Calculated properties

With rev-vdW-DF2, we obtain for the surface reaction SiH₂OCH(CH₃)₂* → CH₃CH(CH₃)O* + SiH₂* on C54 TiSi₂(131) (Si/Ti termination, a < b < c setting) a breaking O-Si bond distance at the TS of 2.22 angstrom, a magnitude of the imaginary vibrational wavenumber at the saddle point, slab kept rigid of 205 cm⁻¹, a transition-state net Bader charge of the adsorbate of -0.58 e and a zero-point vibrational energy correction to the forward reaction barrier of -0.03 eV.